DFT results

HgTe (Pmmn) by GGA-PBEsol → density 7.257 g/cm³, mean distance to the nearest neighbour 2.790 Å, lattice constant a 4.601 Å, lattice constant b 14.44 Å, lattice constant c 6.783 Å, mean distance from the Te site to its 4 nearest neighbours 2.851 Å; vs experiment: HgTe (F-43m): density = 8.08 g/cm³ (single crystal, 298 K)
PdS2Cl6 (P-1), at 3 GPa by HSE06+D3 → calculated band gap 2.8 eV
Fe1 In1 Rh2 (P4/mmm, #123), -1.5% uniaxial strain parallel to [100] by HSE06 hybrid DFT → net magnetic moment 1.3 μB/atom
Ba1 H1 Mg1 Sb1 (P3m1, #156) by GGA-PBEsol → lowest optical phonon at the zone centre (negative if imaginary) 89.00 cm⁻¹, mean electronic relative permittivity 9.530, long-wavelength refractive index (mean over directions) 3.087
Cs2K2BeBi2 (R3m) by GGA-PBEsol → bulk modulus 11 GPa
Al3 As2 In1 Sb2 (R3m, #160), at the lattice parameters of InGa3Sb2As2 by HSEsol → calculated smallest direct gap 0.990 eV
AgPd (I41/amd) by DFT-LDA → volume 15 Å³/atom
rock-salt HfC (Fm-3m, #225), +1.5% uniaxial strain parallel to [110] by rVV10 → volume 13 Å³/atom
Ca1 Fe1 Pt1 Si2 (I-4m2, #119) by optB86b-vdW → volume 16 Å³/atom
Al1 B2 Ga1 Sb4 (Pmm2, #25), +2% isotropic strain within the (001) plane by r2SCAN meta-GGA → longest distance from Sb to its first shell of neighbours 2.623 Å, strain normal to the (001) plane -1.378 %
Mn1 Nb2 O6 (C2/m, #12) by GGA-PBEsol (remark: doubtful) → mean electron effective mass 1.32 m_e
niggliite (PtSn) by r2SCAN meta-GGA → resistivity from phonons at 300 K (in the basal plane) 6.165 μΩ cm, resistivity from phonons at 300 K (along c) 14.02 μΩ cm, electron-phonon coupling constant λ 0.367, electrons' mean free path at 300 K 14.46 nm
chalcopyrite CuGaSe2 (I-42d, #122), pressure: 0.5 GPa by GGA-PBEsol → bulk modulus 73 GPa; vs experiment: CuGaSe2 (chalcopyrite, I-42d) at ambient pressure: bulk modulus = 71 GPa
Cs1 F3 Ta1 (Pm-3m, #221), at the lattice parameters of CsVF3 by GGA-PBEsol (remark: doubtful: a missing or small moment may come from starting with too little spin, or none) → density of states within about 0.4 eV of the Fermi level 0.804 states/eV per atom
AuZn (P4/nmm), on the lattice of AuAl by GGA-PBEsol → calculated band gap 0.0 eV; vs experiment: unstrained AuZn (CsCl type, Pm-3m): band gap = 0 eV (a metal, no gap)
InGa3P2Sb2 (R3m) by optB86b-vdW (remark: doubtful: it includes the strain energy of another functional's geometry) → formation energy -0.1 eV/atom
CuAg3 (P-6m2) by DFT-LDA → bulk modulus 149 GPa
Al1 In2 N3 Ti6 (C2/m, #12) by SG4 → density of states within about 0.4 eV of the Fermi level 0.528 states/eV per atom, energy of mixing from Ti2InN and Ti2AlN in the R-3m structure 3.510 meV/atom
La1 Si2 Y1 (Pmc21, #26) by r2SCAN+SOC → formation energy -0.8 eV/atom
Ba1 Mg1 O8 S2 (P-3m1, #164) by HSE06 hybrid DFT → formation energy -2.3 eV/atom
PbHg4S5 (Imm2) by r2SCAN meta-GGA → volume 28 Å³/atom
Ge4 Hf1 Lu1 (Pm, #6) by GGA-PBEsol → density of states within about 0.4 eV of the Fermi level 0.288 states/eV per atom, highest zone-centre vibration of the computed cell 243.5 cm⁻¹
Ag1 As4 Ba2 Li3 Sr2 (Imm2, #44) by GGA-PBEsol (remark: doubtful) → static dielectric constant 26
CoPt2Cu3 (Cmcm) by HSE12 (remark: doubtful) → energy of mixing from CoCu and PtCu in the P63/mmc structure -69.67 meV/atom